DFT results

Sr3MnVO7 (space group No. 38) was studied in PBE+U, where its a equals 5.564 angstrom, its unit-cell parameter b equals 5.563 angstrom and its unit cell dimension c equals 20.14 angstrom.
Sc2InGa3N6 (space group No. 6) (+2% biaxial strain in the (001) plane, other dimensions held) was studied in PBEsol, where its mean NN distance equals 2.144 angstrom, its min. Ga–1NN distance equals 2.070 angstrom and its longest Ga–X distance (X = first-shell neighbor) equals 2.390 angstrom.
Within WC, MgZnSe2 (space group No. 123) is found to have a volume per atom of 19 Å^3/atom.
Within SevenNet-l3i5 (machine-learned potential), BeCe2As2Te (space group No. 187) (remark: doubtful: it relaxed to a cell whose proportions differ from the given one's by over 8%; without LO-TO splitting) is found to have a highest Γ-point phonon frequency of 872 cm-1.